DFT results

silver zinc molybdenum oxide (Ag2Zn2Mo3O12) (space group P1, #1) / DFT-r2SCAN / mean electron effective mass 4.60 electron masses
Sr2MgAu3Zn4 (space group P-4m2) / DFT-r2SCAN / field gradient Vzz (Sr) 3.25 ×10²¹ V/m² / field gradient's asymmetry (Sr) 0.37 / quadrupole coupling size (Sr) 24.0 MHz / highest NQR line (Sr) 3.95 MHz / field gradient Vzz (Mg) -0.48 ×10²¹ V/m² / field gradient's asymmetry (Mg) 0.00
SrCaH2Cl2 (space group P4mm, #99) / DFT-r2SCAN / volume 18.1 Å³ per atom
cesium rubidium bismuth fluoride (Cs2RbBiF6) (space group Fm-3m, #225) / DFT-r2SCAN / elastic constant (C11) 66.9 GPa / elastic constant (C12) 9.6 GPa / elastic constant (C44) 0.9 GPa